{"compound": "Ag2Cu4BiAsSe8", "space_group": "Amm2", "method": "HISS", "remark": "doubtful", "calculated E_gap [eV]": 0.40}
{"compound": "Fe4PdNi7", "space_group": "P-1", "system": "(001)-oriented surface, film thickness 18.4 Å", "method": "r²SCAN", "net spin moment [μ_B/atom]": 1.45}
{"compound": "Co", "space_group": "Fm-3m", "system": "Pb substituting for Co, 1 in 27", "method": "HSE06", "remark": "doubtful", "net spin magnetization integrated over the cell [μB]": 47.99}
{"compound": "A15 V3Sb", "space_group": "Pm-3n", "method": "r2SCAN+SOC", "N(E) within ~0.4 eV of E_F [states/eV per atom]": 0.704}
{"compound": "Ca3PdAl3Ge2", "space_group": "P31m", "system": "As_Ge center, 1 out of 6", "method": "PET-OMat-S (machine-learned potential)", "energy of substitution [eV]": -0.81}
{"compound": "Y3PtAu2In3", "space_group": "P-62m", "system": "(10-10)-oriented surface, film thickness 6.6 Å", "method": "PBEsol", "remark": "doubtful", "N(E) within ~0.2 eV of E_F [states/eV per atom]": 1.081}
{"compound": "Fe7PtNi6", "space_group": "P4/mmm", "system": "Co_Ni center (site 2 of 3), 16.7% Co doping", "method": "PBEsol", "N(E) within ~0.4 eV of E_F [states/eV per atom]": 0.922, "spin polarization near the Fermi level [%]": -33.27, "net spin magnetization integrated over the cell [μB]": 23.18, "largest local spin magnetic moment μ_spin [μB]": 2.662}
{"compound": "In2F3", "space_group": "C2/m", "system": "(010) surface, 8.6 Å film", "method": "r²SCAN", "surface energy γ [J/m2]": 0.31}
{"compound": "In2GaP2Sb", "space_group": "Cm", "system": "(010)-oriented surface, film thickness 6.3 Å", "method": "HSE06", "surface energy γ [J/m2]": 0.58}
{"compound": "BaPtGa", "space_group": "P213", "system": "(001) surface, 6.8 Å film", "method": "r²SCAN", "N(E) within ~0.2 eV of E_F [states/eV per atom]": 0.386}
{"compound": "CuSO3", "space_group": "C2/m", "method": "HSE03", "remark": "doubtful", "calculated largest E_g near the Fermi energy [eV]": 2.320}
{"compound": "CaY2Al9", "space_group": "R-3m", "system": "Y_Ca[0] center, 48-atom supercell, elemental reference states", "method": "PET-OMAD-S (machine-learned potential)", "energy of formation [eV]": -0.50}
{"compound": "RhGeTe", "space_group": "Pbca", "system": "Bi_Te center, 1 out of 8", "method": "PET-OMAD-S (machine-learned potential)", "energy of substitution [eV]": 0.76}
{"compound": "ScInS2", "space_group": "P63/mmc", "system": "(11-20)-oriented surface, film thickness 7.3 Å", "method": "AM05", "E_vac − E_VBM [eV]": 4.36}
{"compound": "Au5Ag4Al", "space_group": "P4/mmm", "system": "(110)-oriented surface, film thickness 6.2 Å", "method": "LDA", "N(E) within ~0.2 eV of E_F [states/eV per atom]": 0.315}
{"compound": "Rh2As2TeSe", "space_group": "P21", "method": "AM05", "average electron effective mass [mₑ]": 0.39}
{"compound": "Eu2Rh2Al8Si3Ge", "space_group": "I4mm", "method": "PBEsol", "calculated density [g/cm^3]": 5.167, "average nearest-neighbour interatomic distance [angstrom]": 2.539, "lattice parameter a [angstrom]": 5.875, "unit cell dimension c [angstrom]": 16.43, "average bond length from Si to its 5 closest atoms [angstrom]": 2.536, "average bond length from Ge to its 5 closest atoms [angstrom]": 2.567}
{"compound": "SnGe7Se7Te", "space_group": "Pmm2", "system": "neutral Ge vacancy (site 1 of 5), 32-atom cell", "method": "r²SCAN", "remark": "doubtful: the cells may differ in a second way, such as a distortion that only some of them made, so their differences needn't come from the stated change", "largest atomic shift in the host crystal [angstrom]": 0.617}
{"compound": "WRu5", "system": "(10-10) film, about 8 Å thick ({11-20} on the underlying hexagonal axes)", "method": "HSE06", "N(E) within ~0.2 eV of E_F [states/eV per atom]": 0.883}
{"compound": "Fe2B", "space_group": "I4/mcm", "system": "Mo substituting for Fe, 1 in 16", "method": "OFR2", "remark": "doubtful: it includes the strain energy of another functional's geometry", "energy of substitution [eV]": 0.63}
{"compound": "ScHf4N4", "space_group": "I4/m", "method": "OFR2", "remark": "doubtful: it includes the strain energy of another functional's geometry", "formation energy from the elements [eV per atom]": -1.84}
{"compound": "Cu4Zn3Al2", "space_group": "P-3m1", "system": "(10-10)-oriented surface, film thickness 14.3 Å", "method": "PET-OMat-S (machine-learned potential)", "remark": "doubtful: the cells may differ in a second way, such as a distortion that only some of them made, so their differences needn't come from the stated change", "surface energy γ [J/m2]": 0.93}
{"compound": "Y2Al", "space_group": "Pnma", "system": "(001)-oriented surface, film thickness 9.4 Å", "method": "PBEsol", "average nearest-neighbour interatomic distance [angstrom]": 3.018, "slab thickness between the outermost nuclei [angstrom]": 7.824, "minimum nearest-neighbour distance [angstrom]": 2.943}
{"compound": "KCdSbCl6", "space_group": "P312", "system": "(11-20) surface, 6.8 Å film", "method": "r²SCAN", "average nearest-neighbour interatomic distance [angstrom]": 2.514, "slab thickness between the outermost nuclei [angstrom]": 5.912, "minimum nearest-neighbour distance [angstrom]": 2.384}
{"compound": "Ba3Mg2In7", "space_group": "C2/m", "system": "V_In[0] center (7-fold site), 36-atom supercell, elemental reference states", "method": "vdW-DF", "remark": "doubtful: it includes the strain energy of another functional's geometry", "energy of formation [eV]": 0.60}
{"compound": "V6RhGa", "space_group": "Pm-3", "system": "neutral Ga vacancy, 32-atom cell", "method": "r2SCAN+SOC", "N(E) within ~0.4 eV of E_F [states/eV per atom]": 1.036}
{"compound": "Cu3Si", "space_group": "P63/mmc", "system": "(0001)-oriented surface, film thickness 8.1 Å", "method": "HSEsol", "calculated E_gap [eV]": 0.00}
{"compound": "Cd2GeAs4", "space_group": "Pnma", "method": "LDA", "formation energy from the elements [eV per atom]": -0.04}
{"compound": "Ba2SnBi2", "space_group": "Cmc21", "system": "(100)-oriented surface, film thickness 7.0 Å", "method": "PBEsol", "surface energy γ [J/m2]": 0.55}
{"compound": "SrPdZnGe2", "space_group": "I-4m2", "system": "In_Pd center, 1 out of 5", "method": "r²SCAN", "remark": "doubtful", "energy of substitution [eV]": 1.02}
{"compound": "Pb2Sn2SeTe3", "space_group": "R3m", "method": "LDA", "elastic stiffness c13 [GPa]": 32.95, "elastic stiffness c33 [GPa]": 59.90, "elastic stiffness c44 [GPa]": 39.88, "Poisson's ratio (Voigt–Reuss–Hill average)": 0.247}
{"compound": "MgZnGa4O8", "space_group": "C2/m", "system": "Mg_Ga[0] center (4-fold site), 28-atom supercell, elemental reference states", "method": "r2SCAN+D3(BJ)-ATM", "remark": "doubtful: it includes the strain energy of another functional's geometry", "energy of formation [eV]": 0.24}